With transition-state theory on r2SCAN+rVV10, we obtain for the reaction O-H* + (O)2TaCl3* → (O)3TaCl2* + HCl (later ligand exchange; following O-H* + TaCl5 → O-TaCl4* + HCl and then O-H* + O-TaCl4* → (O)2TaCl3* + HCl; the grafted Ta is bonded to two O and one OH of the surface) on hydroxylated α-Al2O3(0001), with 15.3 bridging OH per nm² (1.37 nm² cell) (remark: this method missed its lab check on barriers; the products lie above the transition state) a log₁₀ k at 100 °C (barrier crossing, k in s⁻¹) of 1.3, a log₁₀ k at 200 °C (barrier crossing, k in s⁻¹) of 3.8, a log₁₀ k at 300 °C (barrier crossing, k in s⁻¹) of 5.5 and a log₁₀ k at 400 °C (barrier crossing, k in s⁻¹) of 6.6.

With RPBE ΔSCF on r2SCAN+rVV10 geometries, we obtain for an In atom (in C2H6In; bonded to 2 C, and to 3 Cu of the surface) of the adsorbed product of the step InMe3 → InMe2* + Me* on uncovered (111) face of copper (1.14 nm⁻² coverage) (remark: its lab check passed, but had no case like this; its calibration, in a metal, may not carry over; the product may have lower forms) an In 3d5/2 binding energy (referenced to the Fermi level, calibrated to one measured line) of 443.72 eV.

Calculations on the reaction Ru(Me-amd)2(CO)2* → Ru(Me-amd)(CO)2* + Me-amd* on Ru(10-15) precovered with 11.8 H per nm² (1.69 nm² cell, Me-amd: N,N'-dimethylacetamidinate) with harmonic transition-state theory on RPBE//rev-vdW-DF2 (remark: an adsorbed state may be short-lived; the barrier may be far too high, as the path may not begin at the reactant's lowest pose; the saddle has no imaginary mode on a rigid slab; may be too fast, as any rise to the separated fragments isn't counted) yield a log10 of the rate constant of the forward reaction in s⁻¹ at 200 °C of 8.8, a log10 of the rate constant of the forward reaction in s⁻¹ at 300 °C of 9.6 and a log10 of the rate constant of the forward reaction in s⁻¹ at 400 °C of 10.1.

With r²SCAN, we obtain for the polar Pca2₁ phase of HfO2 with 6.25 cat.% La and compensating vacancies on 1.56% of O sites (ε = -2% (biaxial), (111) film, Hf30La2O63 SQS supercell, uniform P reversal, spacer and polar layers trading places) (remark: the same calculation in r2SCAN+rVV10 missed its lab check; real films switch at far lower fields) a theoretical intrinsic coercivity from the steepest slope of the polarization-reversal path, forward of 8.6 MV/cm and an intrinsic Ec from the steepest slope of the path (backward) of 9.2 MV/cm.

Calculations on the reaction CHCHCCHCHCHCCH* → CHCHCCHCHCHCC* + H* on Rh(100) with harmonic transition-state theory on optB88-vdW//rev-vdW-DF2 (remark: the same calculation in rev-vdW-DF2 missed its lab check on barriers) yield a log10 of the rate constant of the forward reaction in s⁻¹ at 200 °C of 4.7, a log10 of the rate constant of the forward reaction in s⁻¹ at 300 °C of 6.2, a log10 of the rate constant of the forward reaction in s⁻¹ at 400 °C of 7.3 and a log10 of the reverse rate constant in s⁻¹ at 300 °C, per site at unit coverages of 7.3.

With r²SCAN, we obtain for substitutional nitrogen (N_O) near the interface in an amorphous Al2O3-on-InGaZn4O7 stack, both layers amorphous (1.0 Å into the amorphous InGaZn4O7 from interface 1, at a site bonded to 1 Al + 2 Ga + 1 Zn, Fermi level at the VBM of amorphous InGaZn4O7, against N2 molecules and O2 molecules) (remark: one site in one model; a nearby site is lower; a lower state of another sort isn't counted; includes a wider rearrangement of the stack; not converged with the cell's size; an unsure charge correction; not checked against measurements) a formation energy, charge state +5 of 3.36 eV.

Calculations on a near-interface dangling-bond defect on a C atom bonded to three Si atoms, in SiO2 on the polar (0001)/(000-1) surfaces of 4H-SiC (0.8 Å into the 4H-SiC from interface 2, the C face, (000-1), of 4H-SiC against SiO2, total charge 0, reaction: C-H + H2O → C-OH + H2) with HISS (remark: one path at one site in one model; not checked against measurements) yield an initial state (IS) energy with the noninteracting neutral passivated defect and H2O gas molecule as the reference of -0.17 eV and a product-state energy referenced to the isolated neutral passivated defect and gaseous H2O of 2.30 eV.

With HSE06 on r2SCAN+rVV10 geometries, we obtain for perovskite CaTiO3 with 2 K for Ca and 2 Ta for Ti per 8 formula units (single quasi-random supercell, zero stress) (remark: not checked against measurements; the perovskite cell's tilts and polarity may come from its cation order) a formation energy relative to 0.75 perovskite CaTiO3 + 0.25 perovskite KTaO3 of 99.2 meV per formula unit.

With r2SCAN+rVV10, we obtain for the reaction B-C + HBr → B-Br + H-C of one molecule with one B-C bond in SiBCN (amorphous, 8 at% H, model formula Si28B24N54C8H10) (lowest value found among bonds of this type) (remark: barely checked against measurements; the glass is a bond-switching model; this glass's gap and easiest reactions may be those of defects; probably about 0.2 eV too low, to judge by coupled cluster on molecules; the molecule may have easier ways to react) an ETS (vs. free gas + empty glass) of 1.38 eV.

With HISS, we obtain for Mg on Hf's site next to interstitial H in monoclinic HfO2 in P21/c (net spin 1 μB at charge -2 and 0 μB at charge -3, in a metastable form at charge -2) (remark: one charge is never the lowest (negative U); the pair isn't bound at some charges; the host also self-traps holes; such values missed their lab check) a vertical photoluminescence energy for hole capture at charge -3 of 1.81 eV.

With RPBE ΔSCF on r2SCAN+rVV10 geometries, we obtain for a surface Si atom (bonded to 4 Ni and Si, and to Co of the adsorbate; 0.1 Å above the adsorbate-free surface's top heavy atom; one of 2 alike) beside intact adsorbed CoCp2 on pristine NiSi(010) in the Pnma setting with b as the smallest lattice parameter (0.89 nm⁻² coverage) (remark: its lab check passed, but had no case like this; the thin slab distorts; the surface is metastable, as it has a lower form; partly dissociated, with a bond stretched by over 18%; a bond of the surface opens) a Si 2p3/2 binding energy (referenced to the Fermi level, calibrated to one measured line) of 99.18 eV and a XPS chemical shift of Si 2p3/2 from the substrate component of -0.49 eV.

Calculations on germanium-site aluminum paired with a hydrogen interstitial (Al_Ge–H_i) in hexagonal GeO2 (global-minimum configuration found for each charge state) with HSE06 (remark: not checked against measurements) yield a charge-state +1 relaxation volume, Fermi level pinned to the valence band edge of 2.2 Å³ and a relaxation volume at charge +1, Fermi level at the bottom of the conduction band of 11.2 Å³.

Calculations on (110) cleavage of CuZn in Pm-3m (cleaved between atomic layers 2.06 Å apart, each surface terminated by both Cu and Zn) with r²SCAN yield a number of broken bonds per unit area of 66.4 per nm² and a P-wave modulus perpendicular to the plane of 248 GPa.

Calculations on an O vacancy with 2 neighboring O replaced by 2 N, near the a-SiO2/a-InGaZnO4 interface (within non-crystalline SiO2, 1.6 Å from interface no. 1) with HISS (remark: one site in one model; includes a wider rearrangement of the stack; an unsure charge correction; the same calculation in HSE06 missed its lab check) yield a defect level (+6/+4) above EV of a-InGaZnO4 of 0.96 eV and a defect level (+4/+3) above EV of a-InGaZnO4 of 1.64 eV.

Calculations on an O atom (bonded to O, and to As of the surface) of intact adsorbed O2 on clean In0.5Ga0.5As(110) slab (0.69 nm⁻² coverage) with r2SCAN ΔSCF on r2SCAN+rVV10 geometries (remark: its lab check passed, but had no case like this; the alloy is an ordered stand-in; a bond of the surface opens; less sure, as electrons probably drifted into a level that the hole pulls down) yield an EB(O 1s) (adsorbate-free surface E_vac = 0, calibrated to one experimental line) of 536.51 eV.

With HSE06, we obtain for hafnium-site silver (Ag_Hf) in CdI2-type HfS2 (remark: a lower state may be missing) a minimum stable charge q_min of -3 e.

With r²SCAN, we obtain for a Ga atom (bonded to 4 O; 3.81 Å from the defect) at interstitial H (charge +1; as a hydroxyl; nearest metals Ga at 2.3 Å, Ga at 2.4 Å, Ga at 2.6 Å, Zn at 2.6 Å and Zn at 3.0 Å) in gallium zinc oxide (amorphous, 2 Ga per 1 Zn) (remark: not checked against measurements; a learned potential made the glass; without the cell's charged background, about 0.2 eV higher per unit of positive charge; with the core hole its sign may differ) an initial-state gallium 1s core-electron binding energy minus its mean value in the film without defects of 0.29 eV and a Ga 1s binding energy shift without final-state effects, relative to the same atom in the absence of the defect of 0.15 eV.

With binary-encounter-Bethe (BEB) theory on G0W0 levels//ωB97X-D3(BJ), we obtain for gaseous RuH(CO)4 (name: tetracarbonylhydridoruthenium) (remark: not checked against measurements) a total electron-impact ionization cross section at 50 eV of 16.0 Å², a total electron-impact ionization cross section at 70 eV of 17.6 Å², a total electron-impact ionization cross section at 100 eV of 17.8 Å², a total electron-impact ionization cross section at 200 eV of 15.0 Å², a total electron-impact ionization cross section at 500 eV of 9.30 Å² and a total electron-impact ionization cross section at 1000 eV of 5.76 Å².

Calculations on the etch step (*C)3Si• + CH3F(g) → (*C)3SiF + CH3(g) (the dangling bond taking F from CH3F) on 4H-SiC(0001) surface with each topmost Si atom terminated by one H atom (periodic slab with a lateral area of 0.98 nm²) with HSE06-D3(BJ)//r2SCAN+rVV10 with a CCSD(T) cluster correction (remark: not checked against measurements; on the hexagonally stacked one of this polytype's two terraces) yield a ΔE_ads prior to reaction (< 0 when bound) of -0.12 eV, an energy of reaction for infinitely separated reactants and products of -1.92 eV, an adsorbed product complex energy with respect to the isolated reactants of -2.04 eV and a desorption energy E_des of the volatile product of 0.12 eV.

With HISS, we obtain for a V_O–N complex near the a-Al2O3/β-Ga2O3(-201) interface (within non-crystalline Al2O3, 0.7 Å from interface no. 2) (remark: one site in one model; not checked against measurements) an energy released on binding a free N atom, with the defect in charge state +1 both before and after of 3.48 eV, an energy released on binding a free N atom, with the defect in charge state 0 both before and after of 5.19 eV and a binding energy (positive if bound) relative to a free N atom (Fermi level at the CBM of β-Ga2O3) of 7.59 eV.

With a mean-field microkinetic model on rev-vdW-DF2 (worse than guessing on published processes), we obtain for thermal ALD of Ir on Ir(211) from Ir(C2H4)2Cp, then HCOOH (doses: 10 Pa for 2 s then 100 Pa for 10 s, with 5 s purges) (remark: this model missed its lab check; every site acts as a step edge in the model; the precursor already loosens a ligand as it lands; the model has no sink for the precursor's carbon, so any that stays limits growth; no growth of Ir, with solid C favoured; that may be false, as this functional puts deposition too far uphill; not yet steady) a net GPC (Ir, 100 °C) of 0.045 atoms/nm².

Calculations on the surface reaction CCCC(CF2)O* → CCCC(CF)O* + F* over θ-CuAl2(101) (Al/Cu termination) with rev-vdW-DF2 (remark: this method missed its lab check; the surface itself rearranges) yield a forward activation barrier from the adsorbed reactant of 0.25 eV.

With CCSD(T)//ωB97X-D3(BJ), we obtain for the gas-phase dissociative electron attachment e⁻ + Se(OH)(OtBu) → Se(OH)⁻ + OtBu (remark: not checked against measurements) a thermochemical threshold at 0 K of 0.83 eV.

Calculations on an ordered monolayer of the carboxylic acid C3H6O2 (R-COOH → RCOO* + H*, R = ethyl, H* on a surface anion) on pristine (10-10) surface of wurtzite ZnO (2.98 molecules/nm², 1 per cell) with rev-vdW-DF2 yield an average number of bonds formed with the substrate of 2 per molecule and a mean d(O_mol–Zn_surf) of 2.01 Å.

With PBE0-D3(BJ)/SMD//B3LYP-D4, we obtain for the aqueous Al–As oxidation reaction between H2O2 and the AlCl2(H2O)–AsH2 molecular cluster model of AlAs (3 additional explicit water molecules, 1 M etchant, stepwise oxidation, alternative to the lowest pathway found) (remark: this method missed its lab check; the metal has fewer neighbors than in many solids, so may react far more easily than its film; the metal may hold too few waters; ωB97M-V's barriers on metals are below measured ones) a Gibbs energy of activation at 25 °C taken as the largest increase from the reactants or any preceding minimum of 48.3 kJ/mol.

Calculations on oxygen-site sulfur paired with silicon-site zirconium (S_O–Zr_Si) in alpha-quartz O2Si (charge -1, spin 1/2, about C1 symmetry, nucleus: Zr with 3 O at 1.97 to 2.00 Å and 1 S at 2.47 Å, part of the defect and with the most spin) with HSE06 (remark: hardly checked against measurements for such a metal; much of the isotropic part may be the PAW potential's error; the isotropic part is numerically unsure by about 3 MHz; the orbital term is left out, and may be large; the isotropic part lacks core polarization) yield a ⁹¹Zr isotropic hyperfine coupling constant of -185 MHz.

With LAK on r2SCAN geometries, we obtain for an O atom (bonded to 3 In at 2.09 to 2.14 Å) in indium zinc oxide (amorphous, 5 In per 1 Zn) (pristine, quenched model 5) (remark: such values missed their lab check; a learned potential made the glass) a C_Q(¹⁷O) of 4.34 MHz.

With HSE06, we obtain for titanium-site iridium (Ir_Ti) in rutile (O2Ti) (charge +2, spin 3/2, about D2h symmetry, nucleus: O with 1 Ir at 1.94 Å and 2 Ti at 2.01 to 2.02 Å, 1.94 Å from the atom with the most spin, mean of 2 alike) a smallest-magnitude principal value of the ¹⁷O hyperfine tensor of -0.79 MHz, an intermediate-magnitude principal value of the ¹⁷O hyperfine tensor of 4.88 MHz, a ¹⁷O principal hyperfine coupling constant (largest in magnitude) of -7.98 MHz and a core-polarization contribution to the ¹⁷O isotropic hyperfine coupling constant of 4.16 MHz.

With TASK on r2SCAN+rVV10 geometries, we obtain for an MFM capacitor at 0 V (ferroelectric: tetragonal P4mm PbZr0.5Ti0.5O3 (001), both electrodes: Pd (001)) (16 cation planes thick, ending in (Zr,Ti)O2 below and PbO above, ordered alloy, fcc Pd strained to fit the film, single domain, at the bottom electrode) (remark: the same calculation in r2SCAN+rVV10 missed its lab check; sensitive to the k-mesh; sensitive to spin; an interface reacted; includes any change in the interface's bonding) a ΔφBn on switching P from pointing toward the electrode to pointing away from it of 1.47 eV.

With r2SCAN with HSE06 band edges, we obtain for zinc-site indium (In_Zn) in MgSe8Zn7 in F-43m (ordered alloy, Wyckoff position 4b, coordinated by 4 Se at an average distance of 2.47 Å) (remark: a further charge may be stable; this method missed its lab check) a highest stable charge q of 1 e and a minimum stable charge q_min of 0.00 e.

Calculations on a Ga atom (neighbours O at 1.85, 1.86 and 1.91 Å; H at 1.55 Å; nearest metal Zn at 2.96 Å; 1.55 Å from the defect) at an O vacancy holding two H (charge 0; as one H on metal and a hydroxyl; the missing O was bonded to 2 In and 1 Ga; nearest metals Ga at 1.9 Å, In at 2.3 Å, In at 2.5 Å, Zn at 3.2 Å and Zn at 3.8 Å) in amorphous In-Ga-Zn oxide (In:Ga:Zn = 5:1:6) with HSE06 ΔSCF on r2SCAN geometries (remark: not checked against measurements; a learned potential made the glass; it may ionize in a larger cell) yield a XPS chemical shift ΔEb of the Ga 2p level relative to its mean in the defect-free film of 0.12 eV.

Calculations on Si(OH)3-Si(OH)3 as a silicon cluster model, Si-Si bond oxidized by H2O2(aq) (with 3 extra water molecules treated explicitly, 1 mol L⁻¹ etchant, oxidation via a multistep mechanism) with ωB97M-V/SMD//B3LYP-D4 (remark: this method missed its lab check) yield a Gibbs energy of activation at 25 °C taken as the largest increase from the reactants or any preceding minimum of 88.0 kJ/mol, a log10 of the Eyring rate constant per bond (s⁻¹) at 25 °C and 1 M etchant of -2.6 and a log_10 of the per-bond second-order Eyring rate constant (M⁻¹ s⁻¹) at 25 °C in the dilute limit of -2.6.